Calculated properties

PBEsol on HSE06 geometries gives the niobium–vacancy complex (Nb_Zr–V_O) in monoclinic zirconium oxide (P2₁/c) (charge 0, spin 1/2, on the O site with 4 Zr at a mean 2.21 Å, about C1 symmetry, nucleus: Zr with 6 O at 2.04 to 2.25 Å, 3.46 Å from the atom with the most spin) a net spin on the atom (in its Voronoi cell) of 0.019 electrons.

transition-state theory with Eckart tunneling on ωB97M-V//ωB97X-D3(BJ) predicts that the bimolecular gas-phase insertion step GeH₂ + SiCl(CH₃)₃ → CH₃GeH₂SiCl(CH₃)CH₃ (remark: this method missed its lab check on rates; may be far slower at low pressure) has a log10 of the reaction probability per collision (100 °C, high-pressure limit) of -16.8, a log10 of the reaction probability per collision (200 °C, high-pressure limit) of -14.3, a log10 of the reaction probability per collision (300 °C, high-pressure limit) of -12.7 and a log10 of the reaction probability per collision (400 °C, high-pressure limit) of -11.5.

rev-vdW-DF2 predicts that Mg at the coherent Cu(111)/bilayer h-BN interface (one impurity atom per 0.66 nm², near-coincidence match of 1:1 surface cells, in-plane rotation 0°, misfit accommodated by straining BN 0.7% and 0.7%) (remark: not checked against measurements; an idealized interface, with no sites tried inside the BN) has a segregation energy from a substitutional site in bulk Cu (negative if bound) (most stable site) of -0.45 eV.

ωB97X-D3(BJ) gives the transition state of the gas-phase insertion AlF3 + GeH2 → Al(GeH2F)F2 (singlet path, step 2 of 2) a magnitude of the imaginary frequency of 151 cm-1 and a total Hirshfeld charge on the first reactant's atoms of -0.20 e.

r2SCAN+rVV10 predicts that Sn(NMe2)4 adsorbed on bare θ-TaN(0001), ending in Ta (associative (non-dissociative) adsorption at 1.12 nm⁻²) (remark: the surface is metastable, as it has a lower form; at best metastable, as a reacted form is lower in r2SCAN+rVV10) has a shortest bond from adsorbate H to surface Ta of 2.23 Å, a largest change in C-H bond length on adsorption of 0.042 Å, a largest change in Sn-N bond length on adsorption of 0.031 Å and a largest change in C-N bond length on adsorption of -0.024 Å.

PBEsol gives a single Si atom adsorbed on the (110) surface (Mo/Si termination) of C11b-structured MoSi₂ (ideal bulk-truncated surface) (remark: the same calculation in r2SCAN missed its lab check on pure metals' adatoms; this ideal face wouldn't be stable in equilibrium) a migration barrier (along [-110]) of 0.65 eV and a migration barrier (across [-110]) of 0.65 eV.

DD-RSH-CAM predicts that a titanium dopant on a zinc site (Ti_Zn) in cubic ordered ZnSe₀.₂₅S₀.₇₅ (P4̄3m) (ordered phase of the alloy) (remark: this method missed its lab check on levels) has an emission width at 300 K (hole capture at charge 0) of 0.35 eV.

r2SCAN+rVV10//rev-vdW-DF2 gives W(CH₃)₆* → W(CH₃)₅* + CH₃* on tetragonal WSi₂(112) (Si-terminated) with 6.4 Cl/nm² preadsorbed (A = 1.24 nm²) (remark: the same calculation in rev-vdW-DF2 missed its lab check on clean surfaces' barriers; the layer has a lower arrangement that the search missed; the surface itself rearranges; the layer rearranges into a higher form than its reference, and a lower one may exist; may include a further rebuilding of the surface; any barrier to entering the layer is left out; no saddle, as the path falls straight to the products; further bonds break past the saddle; the top lies below the separated reactants or products) an energy of the proposed path's top relative to the gas-phase reactant of -0.47 eV.

r2SCAN predicts that a magnesium dopant on a tantalum site (Mg_Ta) in hexagonal Ta₅N₆ (P6₃/mcm) (lowest-energy inequivalent site) has a Bader charge of Mg of 1.73 e, a magnetic moment of Mg of 0 μB, a relaxation volume of -1.4 Å³ and a shortest Mg-N distance of 2.14 Å.

rev-vdW-DF2 predicts that the reaction CoCl2* + H* → CoCl* + HCl* on Co/Si-terminated CoSi(100) precovered with 15.4 H per nm² (1.17 nm² cell) (remark: this method puts whole depositions too far uphill; the program warned about an electronic state) has a reaction energy (each species adsorbed separately) of 0.55 eV.

optB88-vdW//rev-vdW-DF2 gives the formation of acac_ads and H_ads from Hacac_ads on the Ir(100) slab (Hacac: acetylacetone (enol), acac: acetylacetonate) (remark: the same calculation in rev-vdW-DF2 missed its lab check) an activation barrier from the adsorbed reactant of 0.88 eV and an energy of the transition state relative to the gas-phase reactant of -1.30 eV.

r2SCAN ΔSCF on r2SCAN+rVV10 geometries gives an S atom (in C2H5S; bonded to C, and to 3 Y of the surface) of reacted EtSH (split into C2H5S (on Y) and H (on O)) on bixbyite-phase Y₂O₃ (111) surface after fluorination (3.1 × 10¹⁴ bridging F atoms/cm²) (adsorbate coverage of 0.52 per nm²) (remark: its lab check passed, but had no case like this; other products may be lower) a core-level S 2p3/2 binding energy (from the vacuum level of the adsorbate-free surface, calibrated to one measured line) of 166.11 eV.